Computed values

crystal; space group; case; method; remark; result
CH3I bound to hydroxylated α-Al2O3(0001), areal density of bridging OH 15.3/nm²; -; coverage 0.73 per nm², intact; HSE06-D3//r2SCAN+rVV10; not checked against measurements; Ead (negative values indicate attraction to the surface) -0.52 eV
gas-phase dissociative ionization e⁻ + Hf(NEtMe) → Hf⁺ + NEtMe + 2 e⁻; -; -; B2GP-PLYP-D3(BJ)//ωB97X-D3(BJ); "not checked against measurements; an atom's spin-orbit lowering may be too small"; thermochemical threshold at 0 K 10.50 eV
bare Si0.75Ge0.25(001)-2×1 surface, epitaxially strained to silicon (−1.0%); -; reaction PH3(g) → PH2* + H* (dissociative adsorption) at the two atoms of one dimer (bare Si and bare Si), 2.36 nm² cell; HSE06-D3(BJ)//r2SCAN+rVV10; "r2SCAN+rVV10 missed its lab check on barriers; one random arrangement of the alloy"; "activation energy from the adsorbed state 0.97 eV; ΔE‡ measured from the infinitely separated reactants -0.56 eV; reverse barrier 1.80 eV"
SiCl2 adsorbed on Ru(0001); -; -; r2SCAN+rVV10//rev-vdW-DF2; the same calculation in rev-vdW-DF2 missed its lab check; "adsorption energy, with more negative values meaning stronger binding -3.90 eV; formation energy E_f with respect to gaseous HCl, SiH4 and H2 -3.82 eV"
intermetallic Zr5InPb3; P6_3/mcm; -; DFT (r2SCAN); -; "lattice constant a 8.908 Å; cell parameter along the c axis 6.012 Å"
a-SiO2 with OH coverage of 4.1 nm⁻²; -; "C atom (in a molecule with no bond to the surface; bonded to 3 C and Hf; one of 2 alike) of intact adsorbed Hf(MeCp)2Me(OMe), coverage 0.69 per nm²"; r2SCAN+rVV10; "one small patch, and a learned potential made the glass; the surface is metastable, as it has a lower form"; "C-C bond length (min) 1.42 Å; length of the longest carbon–carbon bond 1.50 Å; C–Hf bond length 2.53 Å; Δz above the uppermost heavy atom of the adsorbate-free surface 0.9 Å"
H atom transfer from adsorbed CH3CH2CH2CH3 to the Si-terminated (112) surface of tetragonal WSi2, leaving CH3CH2CH2CH2*; -; -; RPBE//rev-vdW-DF2; -; ETS relative to the gas-phase reactant 1.76 eV
low-density amorphous InGaZnO4 (5.24 g/cm³); -; "O atom (bonded to 2 Ga and 1 Zn; 2.93 Å from the defect) at an O vacancy holding one H (charge +1; as H on metal; the missing O was bonded to 2 Ga and 1 Zn; nearest metals Ga at 1.8 Å, Ga at 1.9 Å, Zn at 2.6 Å, Zn at 3.0 Å and Zn at 3.2 Å)"; DFT (r2SCAN); "such values missed their lab check; a learned potential made the glass"; "¹⁷O quadrupole coupling C_Q (eQV_zz/h) 5.07 MHz; EFG asymmetry parameter η 0.77"
Ni adatom on free-standing 1L 1H-MoS2 with one V_Mo point defect; -; -; RPBE on r2SCAN+rVV10 geometries; the same calculation in r2SCAN+rVV10 missed its lab check; "−ΔE_ads at the most stable site, relative to the free atom 6.53 eV; transition-state energy for penetration relative to the free atom -6.41 eV; ΔE at the most stable site, relative to an adatom on the defect-free sheet -3.88 eV; relative energy of the pass-through transition state (zero: adatom on pristine sheet) -3.76 eV"
gas-phase reaction GeCl3(OSiH3) → GeCl3 + OSiH3; -; -; a collision-limit estimate on r2SCAN-D4//PBE0-D3(BJ); not checked against measurements; "upper limit of log10 k∞ (k∞ in s⁻¹) at 200 °C -25.0; upper limit of log10 k∞ (k∞ in s⁻¹) at 300 °C -17.4; upper limit of log10 k∞ (k∞ in s⁻¹) at 400 °C -12.1"
polar orthorhombic (space group No. 29, Pca2_1) HfO2 containing W on 6.25% of cation sites and compensating cation-site vacancies on 3.12% of cation sites; -; stress-free, one quasi-random Hf29W2O64 cell, uniform polarization reversal with the polar and spacer layers swapping roles; r2SCAN+rVV10; -; "VTS per cation 35.02 Å^3; calculated band gap (at the transition state) 3.07 eV"
amorphous mixed oxide of indium, gallium and zinc in the atomic proportions 4:1:1; -; Ga atom (bonded to 5 O at 1.87 to 2.00 Å), defect-free, quenched sample 3; HSE06 on r2SCAN geometries; "such values missed their lab check; a learned potential made the glass"; ⁷¹Ga NMR quadrupolar coupling parameter C_Q 14.6 MHz
Ru_i in amorphous WSi2; -; relaxed from the largest voids, mean over sites; DFT (r2SCAN); "this method missed its lab check; a learned potential made the glass; single hops understate the barrier to diffusion"; "minimum single-hop barrier 1.17 eV; solution energy at the saddle point of the lowest-barrier hop, relative to bulk Ru -0.20 eV"
dissociation of adsorbed Mo(NH3)F3 into adsorbed Mo(NH2)F3 and H on Mo/N-terminated β-Mo2N(001); -; -; harmonic transition-state theory on rev-vdW-DF2; this method missed its lab check on barriers; "log10 k_fwd (s⁻¹) at 200 °C 6.3; log10 k_fwd (s⁻¹) at 300 °C 7.3; log10 k_fwd (s⁻¹) at 400 °C 7.9; log10 kb (s⁻¹ per site, unit coverages) at 300 °C -1.7"
scandium copper silicide (ScCu2Si2); I4/mmm; -; DFT (r2SCAN); not checked against measurements; "squared Drude plasma frequency (ħω_p)² along a 22.1 eV²; cc component of the squared intraband plasma frequency, (ħω_p,cc)² 17.6 eV²"
hydrogen-terminated silicon (111) with one Si-H bond per top-layer atom; -; etch step (*Si)SiCl3 + H2O(g) → *SiH + SiCl3(OH)(g) (H2O breaking the last Si-Si back bond), 1.15 nm² cell; r2SCAN+rVV10; -; "difference in outward supercell dipole between the transition state and the starting surface (TS minus surface) 0.34 e Å; Hirshfeld (stockholder) charge of the reacting oxygen atom in the activated complex -0.13 e; Hirshfeld (stockholder) charge of the reacting hydrogen atom in the activated complex 0.09 e; outward dipole difference per cell, μ_final − μ_initial, between the surfaces after and before the step, with any gaseous product desorbed 0.19 e Å"